At the r²SCAN+rVV10 level, the reaction Cu* + Cl* + HCOOH(g) → Cu vacancy + Cu(HCOO)(g) + HCl(g) at a top Cu atom (originally bonded to 3 Cl) on CuCl(110) (1.60 nm² cell) (remark: this method missed its lab check on which materials etch; the whole slab distorted, so it may not be the real surface) shows an energy of the overall reaction per atom removed of 3.73 eV. At the DFT-LDA level, the polar o-phase of Hf<sub>0.5</sub>Zr<sub>0.5</sub>O<sub>2</sub> (Pca2_1) with Si substituting 6.25% of the cations and 1.56% of the O sites left vacant without charge compensation (zero stress, single Hf<sub>15</sub>Zr<sub>15</sub>Si<sub>2</sub>O<sub>63</sub> SQS, homogeneous polarization switching via Pbcm, O ions crossing the cation planes) (remark: the same calculation in r2SCAN+rVV10 missed its lab check; real films switch at far lower fields) shows an intrinsic switching field from the maximum slope of the energy path, forward of 21.8 MV/cm and an intrinsic coercive field for backward switching, from the steepest slope of the energy path of 16.1 MV/cm. At the PBEsol on r²SCAN geometries level, the recoil ejection of MoCl from the surface of monolayer MoS<sub>2</sub> with an areal density of 1.4 nm⁻² of Cl substituted on the S sublattice (MoCl kicked as a unit along the outward surface normal, shared ligands included, bound by 5 Mo-S and 2 Cl-Mo bonds, Mo 1.77 Å below the topmost atom, 1.40 nm² supercell, T = 0 K) (remark: not checked against measurements) shows a frozen-fragment dissociation energy for loss of neutral MoCl of 12.44 eV. According to a mean-field microkinetic model on optB88-vdW//rev-vdW-DF2 (worse than guessing on published processes), thermal ALD of MoSi2 on Si-terminated hexagonal MoSi2(10-11) from Mo(N(CH3)2)4, then SiCl4, then H2 (doses: 10 Pa for 2 s then 100 Pa for 10 s then 100 Pa for 10 s, with 5 s purges) (remark: this model missed its lab check; growth from the precursor alone may be false; the model has no sink for the precursor's carbon, so any that stays limits growth; saturation is unsure, as dense layers rebuild the surface; unlimited, CVD-like growth from an endless supply of gas, off the film's composition, with solid MoC favoured; the precursor alone deposits more if its residues can form a compound; not yet steady) has a net Mo deposition per ALD cycle at 300 °C of 430 atoms/nm² and a net Si deposition per ALD cycle at 300 °C of 0.078 atoms/nm².